First-principles data

Crystal, Symmetry, Case, Functional, Result
tetragonal magnesium zinc sulfide (MgZn7S8), #121, -, PBE0-1/3, calculated smallest direct gap 4.766 eV
triclinic SnAg2GeSi2P6, #1, "ordered, space group P1, 71% unlike pairs", r²SCAN, lattice constant a 6.739 Å; lattice constant b 6.758 Å; lattice constant c 6.837 Å; density 4.277 g/cm³; mean distance to the nearest neighbour 2.303 Å